Computed values

Task: estimate the r²SCAN result for Pd1 Pt6 Ta1 (space group P4/mmm).
Answer: R at λ = 450 nm 66 %, R at λ = 550 nm 67 %, R at λ = 633 nm 66 % and R at λ = 650 nm 65 %

Task: estimate the r²SCAN result for Ca3Ge5 (space group P-62m).
Answer: R at λ = 450 nm 48 %, R at λ = 550 nm 48 %, R at λ = 633 nm 44 % and R at λ = 650 nm 44 %

Task: estimate the r²SCAN result for C2 N3 O1 Zr6 (space group C2/m).
Answer: R at λ = 450 nm 33 %, R at λ = 550 nm 73 %, R at λ = 633 nm 80 % and R at λ = 650 nm 80 %

Q: What does r²SCAN give for Ge2 Sb2 Ti5 (space group Cmce)?
A: The R at λ = 450 nm is 44 %, the R at λ = 550 nm is 42 %, the R at λ = 633 nm is 44 % and the R at λ = 650 nm is 45 %.

Task: estimate the r²SCAN result for Mg2RhAl (space group P4mm).
Answer: R at λ = 450 nm 60 %, R at λ = 550 nm 58 %, R at λ = 633 nm 54 % and R at λ = 650 nm 55 %

Q: What does r²SCAN give for ordered LiMg<sub>0.5</sub>Hg<sub>2</sub>Cd<sub>0.5</sub> (space group R-3m)?
A: The R at λ = 450 nm is 85 %, the R at λ = 550 nm is 81 %, the R at λ = 633 nm is 80 % and the R at λ = 650 nm is 82 %.

Q: What does r²SCAN give for La2 Zn1 (space group I4/mmm)?
A: The R at λ = 450 nm is 64 %, the R at λ = 550 nm is 67 %, the R at λ = 633 nm is 61 % and the R at λ = 650 nm is 61 %.

Q: What does r²SCAN give for Ho2Mo2C3 (space group C2/m)?
A: The R at λ = 450 nm is 42 %, the R at λ = 550 nm is 42 %, the R at λ = 633 nm is 44 % and the R at λ = 650 nm is 45 %.